Simulation summary

At the r2SCAN+D4 level, a Vac_Se[0] center (next to 4 Cd) in Zn₂Cd₄S₃Se₃ (P3m1) (36-atom cell) shows a calculated largest energy gap near the Fermi level of 1.248 eV and a calculated energy gap between occupied and unoccupied states of 1.248 eV.
At the PBE level, P substituting for As in Al2AsSb (P3m1) (1 in 9) shows a unit cell dimension a of 4.207 Å, a c lattice constant of 6.928 Å, an avg. dopant–NN distance (4 neighbors) of 2.459 Å and a relative change in volume per atom of -0.652 %.
According to HSE06, a sheet of Bi₃SbTe₆ (Cm) (2 layers) has a calculated lowest direct bandgap of 0.823 eV.
At the r²SCAN level, SnGe5N8 (Pm) shows an average distance from Ge to its 4 nearest neighbors of 1.852 Å.
According to optB88-vdW, PtCo₃Fe₄ (P4/mmm) (remark: doubtful: it includes the strain energy of another functional's geometry) has an E_form of 0.0 eV atom⁻¹.
According to PBE, the (0 0 1) facet of In₂PtSr (Cmcm) (16.0 Å film) has a γ_surf of 0.8 J m⁻².
At the PW91 level, the (110) surface of fluorite-type CoSi2 (Fm-3m) (11.3 Å film) shows a WF of 4.9 eV. Experimentally, CoSi2 (Fm-3m) has a work function of 4.4 eV.
At the HSE06@PBE level, the (0 1 0) facet of ordered Ge₀.₅Si₀.₅O₂ (P2₁/c) (4.3 Å film) shows a calculated Eg of 5.0 eV.
According to PBE0@PBE, the (0 0 1) facet of cotunnite-type ZrO₂ (6.5 Å film) has a CBM depth below vacuum of 2.0 eV. As measured, ZrO2 (phase not stated) has an electron affinity of 2.4 eV.
According to B3LYP, AlGa₂Sc₃N₆ (Cm) has a calculated Eg of 4.4 eV.
At the PBEsol+U level, the (0 1 0) facet of ordered Mg₀.₆Zn₀.₄O (Immm) (6.4 Å film) (remark: doubtful: it includes the strain energy of another functional's geometry) shows a γ_surf of 1.1 J m⁻².
At the PBE level, a Se_Hg[0] center (site 2 of 3) in ordered Hg₀.₆Zn₀.₄Se₀.₂Te₀.₈ (Cm) (30-atom cell, from the pure elements) (remark: doubtful: it includes the strain energy of another functional's geometry) shows an energy of formation of 1.3 eV.
According to r2SCAN+D3(BJ), Zr2SSe2Te (P3m1) has a density of electronic states g(E) within roughly 0.4 eV on either side of the Fermi level of 0.330 states/eV per atom.
According to PBEsol, a Br_Se center in ordered MnS₀.₅Se₀.₅ (R3̄m) (1 in 7) (remark: doubtful) has a net spin magnetic moment per cell of 0.001 μB and a maximum site-projected spin moment of 3.902 μB.
At the LDA level, Co₃IrGeSi₃ (R3) shows a calculated energy gap between occupied and unoccupied states of 0.000 eV.
At the PBE+D3(BJ) level, ReMoS₄ (Pm) shows a mean interlayer distance of 6.013 Å.
At the LDA (VWN) level, a (001) film of AlPt (about 7 Å thick) shows a density of electronic states g(E) within roughly 0.2 eV on either side of the Fermi level of 0.324 states/eV per atom.
At the PBE level, a Cl_O center (next to 1 Ir and 2 Ti) in IrTiO₄ (Cmmm) (1 in 16) shows a density of electronic states g(E) within roughly 0.4 eV on either side of the Fermi level of 0.356 states/eV per atom.
According to PBEsol, Ga₃Al₂InN₆ (P1) has a directional harmonic mean hole mass ⟨1/mh*⟩⁻¹ of 0.506 mₑ and a mixing energy relative to InGa₅N₆ and InAl₅N₆ in the R3 structure of 1.363 meV atom⁻¹.
At the HSEsol level, BiInSb₆Te₁₂ (Pm) (remark: doubtful: it includes the strain energy of another functional's geometry) shows a mixing energy relative to BiSb₃Te₆ and InSb₃Te₆ in the R3m structure of 2.060 meV atom⁻¹.
According to PBEsol, the (001) surface of SnF2 (P41212) (10.6 Å film) (remark: doubtful: it includes the strain energy of another functional's geometry) has a γ_surf of 0.2 J m⁻².
At the r2SCAN+rVV10 level, the (001) surface of Bi2O3 (P-421c) (8.3 Å film) (remark: doubtful: it includes the strain energy of another functional's geometry) shows a γ_surf of 0.9 J m⁻².
At the PBE level, a Cuᵢ[0] center in ordered Cd₀.₂Zn₀.₈S₀.₈Te₀.₂ (Cm) (30-atom cell, from the pure elements) shows an energy of formation of 2.1 eV.
At the SevenNet-l3i5 (machine-learned potential) level, the (112̄0) facet of GaAuMg₂Li₄ (R3m) (11.5 Å film) shows a γ_surf of 0.5 J m⁻².